Simulation summary

amorphous ternary oxide containing gallium and zinc in a mole ratio of 5 to 1, O atom (bonded to 3 Ga and 1 Zn; 3.54 Å from the defect) at interstitial H (charge -1; as a hydroxyl; nearest metals Ga at 2.4 Å, Ga at 2.5 Å, Ga at 2.6 Å, Ga at 2.6 Å and Ga at 2.9 Å)
functional: HSE06 on r2SCAN geometries
remark: such values missed their lab check; a learned potential made the glass; metals trap two of the electrons; includes a lasting rearrangement of the glass; the sign means little, as η is near 1
¹⁷O quadrupolar coupling constant C_Q: 2.62 MHz

In-Ga-Zn oxide (amorphous, 2:3:1 metal atomic ratio), O atom (bonded to 1 In and 2 Ga; 2.34 Å from the defect) at an O vacancy holding one H (charge -1; as H on metal; the missing O was bonded to 2 In and 2 Ga; nearest metals In at 1.6 Å, In at 2.1 Å, Ga at 2.2 Å, Ga at 2.3 Å and Zn at 3.4 Å)
functional: LAK on r2SCAN geometries
remark: such values missed their lab check; a learned potential made the glass; metals trap two of the electrons, and in HSE06 such forms are almost never as stable as charge +1
¹⁷O quadrupolar coupling constant C_Q: 4.68 MHz

amorphous ternary oxide containing gallium and zinc in a mole ratio of 1 to 1, O atom (bonded to 1 Ga and 2 Zn; 2.68 Å from the defect) at interstitial H (charge -1; as H on metal; nearest metals Zn at 1.7 Å, Zn at 1.8 Å, Ga at 3.0 Å, Ga at 3.1 Å and Ga at 3.1 Å)
functional: LAK on r2SCAN geometries
remark: such values missed their lab check; a learned potential made the glass; usually not the lowest form at this charge
¹⁷O quadrupolar coupling constant C_Q: 5.15 MHz

reduced-density amorphous InGaZnO4 (ρ = 5.24 g cm⁻³), O atom (bonded to 2 In and 1 Ga; 2.96 Å from the defect) at an O vacancy with one H 2.6 Å away (charge -1; as H on metal; the missing O was bonded to 2 In and 2 Zn; the metals nearest to the vacant site are In at 1.6 Å, In at 2.0 Å, Zn at 2.2 Å, Zn at 2.3 Å and Ga at 3.4 Å)
functional: LAK on r2SCAN geometries
remark: such values missed their lab check; a learned potential made the glass; metals trap two of the electrons, and in HSE06 such forms are almost never as stable as charge +1
¹⁷O quadrupolar coupling constant C_Q: 4.48 MHz